First-principles data

AgIBr2 (C2/m) | HSE06 hybrid DFT | calculated least direct gap 1.39 eV | calculated band gap with spin-orbit coupling 1.31 eV | calculated least direct gap with spin-orbit coupling 1.36 eV
Rb2PbO3 (Cmc2_1) | HSE06 hybrid DFT | calculated least direct gap 2.75 eV | calculated band gap with spin-orbit coupling 2.74 eV | calculated least direct gap with spin-orbit coupling 2.75 eV
RbCoSeCl6 (P1) | r2SCAN+U+rVV10 | calculated least direct gap 0.99 eV
CuMn2InSe4 (I-42m) | HSE06 hybrid DFT | calculated least direct gap 1.94 eV
Rb2TaBr4F2 (C2/m) | HSE06 hybrid DFT | calculated least direct gap 2.57 eV
Ag2MgSnSe4 (I-42m) | HSE06 hybrid DFT | calculated least direct gap 1.02 eV | calculated band gap with spin-orbit coupling 0.94 eV | calculated least direct gap with spin-orbit coupling 0.94 eV
PbCd2NpO6 (R3) | r2SCAN meta-GGA | calculated least direct gap 1.99 eV | calculated band gap with spin-orbit coupling 1.73 eV
Ra2ZnPoO6 (Fm-3m) | HSE06 hybrid DFT | calculated least direct gap 0.59 eV | calculated band gap with spin-orbit coupling 0.60 eV | calculated least direct gap with spin-orbit coupling 0.60 eV
Tl3In3VBr8 (R-3m) | HSE06 hybrid DFT | calculated least direct gap 2.09 eV | calculated band gap with spin-orbit coupling 1.97 eV
TlW(PO4)2 (P-1) | HSE06 hybrid DFT | calculated least direct gap 1.58 eV
PbGaBrCl4 (C2/m) | HSE06 hybrid DFT | calculated least direct gap 4.47 eV | calculated band gap with spin-orbit coupling 3.96 eV | calculated least direct gap with spin-orbit coupling 4.00 eV
Y3O4Br (Cmcm) | GW (G0W0@r2SCAN) | calculated least direct gap 6.35 eV | quasiparticle weight at valence top 0.77 | quasiparticle weight at conduction bottom 0.85 | calculated band gap with spin-orbit coupling 6.35 eV | calculated least direct gap with spin-orbit coupling 6.35 eV
Tl2PdF4 (I4/mmm) | HSE06 hybrid DFT | calculated least direct gap 3.51 eV
K6FeBr8 (I4/mmm) | HSE06 hybrid DFT | calculated least direct gap 3.85 eV
CuSnVS4 (Imma) | HSE06 hybrid DFT | calculated least direct gap 0.74 eV
Ba3Sb2O6 (C2/m) | r2SCAN meta-GGA | calculated least direct gap 1.57 eV | calculated band gap with spin-orbit coupling 1.57 eV